* Ba3BAs3 (P63/m): r2SCAN+rVV10 mass per unit volume 4.60 g cm⁻³, ΔE vs. competing phases 223 meV per atom, atomisation energy per atom 4.10 eV/atom
* TiSiP2N6 (C2/c): DFT-r2SCAN mass per unit volume 4.10 g cm⁻³, atomisation energy per atom 5.38 eV/atom